When 6H-strontium manganite is calculated with r²SCAN+U shifted to the HSE06 gap, the direct absorption onset at α = 1 μm⁻¹ is 3.23 eV, the computed onset energy in excess of the band gap E<sub>g</sub> is 0.23 eV, the direct absorption onset at α = 10 μm⁻¹ is 3.32 eV, the absorption coefficient at 589 nm from direct transitions is 0.00 per μm and the limiting efficiency of a 0.5-micrometre-thick solar cell based on the direct absorption spectrum is 2.6 %.
When Y<sub>4</sub>AuSeS<sub>2</sub> [No. 10] is calculated with r²SCAN, the average volume per atom is 23.1 A^3/atom.
When Mg<sub>14</sub>ZrAl [No. 38] is calculated with r²SCAN, the B<sub>0</sub> is 46 GPa.
We ran r²SCAN on Y2Au4ZnAl3 [P-4m2] and found that its number of 4d electrons per yttrium atom in filled states is 2.1, its normalized first moment of the occupied Y 4d projected density of states about E<sub>F</sub> is -2.24 eV, its number of 5d electrons per gold atom in filled states is 9.6, its normalized first moment of the occupied Au 5d projected density of states about E<sub>F</sub> is -5.47 eV, its number of 3d electrons per zinc atom in filled states is 10 and its normalized first moment of the occupied Zn 3d projected density of states about E<sub>F</sub> is -7.41 eV.